C18H20Cu2I2N2O4S2 (P-1, no. 2) by r2SCAN+rVV10 shifted to the HSE06 gap → refractive index (589 nm, 41° from c) 1.75, refractive index n at 48° from [010] (λ = 589 nm) 2.00, refractive index (589 nm, 53° from c) 2.01
BaGaAs (Cm, no. 8) by r2SCAN+rVV10 shifted to the HSE06 gap → refractive index (589 nm, 17° from c) 3.76, 589 nm refractive index along an indicatrix axis inclined at 35° to a 3.86, refractive index nb at 589 nm 5.27
K2BiScTe4 (P2/m) by r2SCAN shifted to the HSE06 gap with spin–orbit coupling → index of refraction at 589 nm almost perpendicular to the ab-plane 3.21, refractive index nb at 589 nm 3.95, 589 nm refractive index along an indicatrix axis inclined at 4° to a 4.85
NH4In(C2O4)2·2H2O (P6222, no. 180) by r2SCAN+rVV10 shifted to the HSE06 gap → refractive index at 589 nm (E ⊥ c) 1.56, refractive index nc at 589 nm 1.51
Bi2O3 (Pbcn) by r2SCAN shifted to the HSE06 gap with spin–orbit coupling → RI at 589 nm (along a) 2.38, refractive index nb at 589 nm 2.61, refractive index nc at 589 nm 2.61; vs observed: Bi2O3 (P21/c): refractive index = 2.45 (at 589 nm); Bi2O3 (monoclinic, P21/c): refractive index = 2.45 (at 589 nm, only one index listed)
Rb2NpO4 (I4/mmm) by r2SCAN shifted to the HSE06 gap → refractive index at 589 nm (E ⊥ c) 1.95, refractive index nc at 589 nm 1.93
PbSbF7 (P-1, no. 2) by r2SCAN+rVV10 shifted to the HSE06 gap → refractive index n at 24° from [010] (λ = 589 nm) 1.64, 589 nm refractive index along an indicatrix axis inclined at 46° to a 1.66, refractive index (589 nm, 42° from c) 1.67
FrLiMnS2 (I-4m2, no. 119) by r2SCAN+rVV10 shifted to the HSE06 gap → refractive index at 589 nm (E ⊥ c) 2.20, refractive index nc at 589 nm 2.08